1. Al₂S₂Te (space group #12): HLE17 harmonic average of the effective mass of holes over crystal directions 0.424 m0
2. M'-LuO₄Ta: DFT-LDA E_form -3.60 eV atom⁻¹
3. BIn₂LaRu₂ (space group #123): PET-OMat-S (machine-learned potential) C44 67.07 GPa, Poisson's ratio (Voigt–Reuss–Hill average) 0.234, longitudinal sound velocity vl (polycrystalline) 5.154 km/s, vt (polycrystal) 3.037 km/s, elastic Debye temperature θD 375.8 K
4. MnO₆Sr₂Te (space group #87): HSE06 hybrid DFT (remark: not the ground state) magnetization M 0.50 μ_B/atom
5. Mg₆S₂SeTe₃ (space group #1): DFT (PBEsol) G_VRH 13.95 GPa, isotropic Young's modulus in the Voigt–Reuss–Hill (VRH) scheme 37.86 GPa, Poisson's ratio (Voigt–Reuss–Hill average) 0.357, longitudinal sound velocity vl (polycrystalline) 4.351 km/s, vt (polycrystal) 2.054 km/s
6. TaIr2 (space group Cmcm): r2SCAN meta-GGA E_form -0.54 eV atom⁻¹
7. C₇Ge (space group #215): LDA+SOC calculated band gap Eg 2.37 eV
8. BaF₆W (space group #225), +2% uniaxial strain along [001]: DFT (PBEsol) minimum optical phonon frequency ω_min at the Γ point (imaginary modes negative) 31.35 1/cm
9. CaMg₃Sr₂ (space group #123): SevenNet-0 (machine-learned potential) average volume per atom 35.0 Å^3/atom
10. AgAuNi₂ (space group #225): DFT (PBEsol) C12 173.8 GPa, C44 109.0 GPa, highest spin magnetic moment among all atomic sites 0.230 μB, Poisson's ratio (Voigt–Reuss–Hill average) 0.394
11. BaInSr₂ (space group #139): DFT (PBEsol) (remark: without LO-TO splitting) highest optical phonon frequency at Γ 107 1/cm
12. AgHgAlTe3 (space group Cm): r2SCAN+rVV10 me* 0.08 m0
13. Mo₃S₂Se₃Te (space group #8): r2SCAN+rVV10 density 6.375 g/cm³, ⟨dNN⟩ 2.476 Å, cell parameter a 13.30 Å, b-axis length 3.303 Å, lattice parameter c 10.36 Å, conventional unit cell angle β 124.9 °
14. AlSBr (space group Pmn21): MACE-MPA-0+D3(BJ) (machine-learned potential) E_form -1.27 eV atom⁻¹
15. S₂Ta (space group #166): HSE06+D3(BJ) minimum optical phonon frequency ω_min at the Γ point (imaginary modes negative) 240.2 1/cm
16. Al₄NbRuTi₂ (space group #47): SevenNet-0 (machine-learned potential) (remark: doubtful: it relaxed to a cell whose proportions differ from the given one's by over 8%) minimum optical phonon frequency ω_min at the Γ point (imaginary modes negative) 72.86 1/cm